DFT-PBEsol gives Ni7PtPdFe3 (space group Pmmm, orthorhombic) a magnetic moment per atom of 1.17 μB per atom.
PET-MAD-S 1.6 (machine-learned potential) predicts that GaAl4N2P3 (space group R3m) (-1.6% biaxial strain in the (10-10) plane) has a volume of 16.0 Å³/atom.
hybrid DFT (HSE06) predicts that BTe (space group Fmm2, orthorhombic) (remark: doubtful) has a directionally averaged hole effective mass (harmonic mean) of 0.280 m0.
DFT (r2SCAN) gives ZrCd2Sb (space group I-4m2) a second-order elastic constant C13 of 56.28 GPa, a second-order elastic constant C33 of 146.7 GPa, a second-order elastic constant C44 of 35.63 GPa, a Voigt-Reuss-Hill Poisson ratio ν_VRH of 0.302, a longitudinal wave velocity of the polycrystalline aggregate of 4.106 km s⁻¹ and an aggregate shear-wave velocity VS of 2.185 km s⁻¹.
PET-OMAD-S (machine-learned potential) gives Cu2Au3 (space group R-3m, rhombohedral) a volume of 15.0 Å³/atom.
mBJ gives monoclinic HfO2 (space group P2_1/c, monoclinic) (-2.25% biaxial strain parallel to (001), zero out-of-plane strain) (remark: doubtful) a directionally averaged hole effective mass (harmonic mean) of 3.247 m0.
DFT (r2SCAN) gives Zr3PtS6Se2 (space group R-3m, rhombohedral) (uniaxially strained by +0.8% along [0001]) an energy difference ΔE with respect to the unstrained lattice of 0.301 meV per atom and a tension-positive uniaxial stress of 0.576 GPa.
MACE-MPA-0 (machine-learned potential) gives NbPdSe (space group P2_13, cubic) (remark: without LO-TO splitting) a highest Γ-point phonon frequency of 198 cm^-1.
DFT-PBEsol gives Sc6GeTe3Se2 (space group C2/m, monoclinic) a formation enthalpy of -1.35 eV/atom.
HSE03 gives NbW2Mo8 (space group C2/m) a volume of 15.7 Å³/atom.
B3LYP gives Al7PAs4Sb2 (space group R3m, rhombohedral) a computed energy band gap of 1.66 eV.
DFT-PBEsol predicts that Cu4AuCa2As3 (space group P-4m2, tetragonal) (ε_biax = -1.2% in the (001) plane) (remark: doubtful) has an energy difference ΔE with respect to the unstrained lattice of 1.736 meV per atom.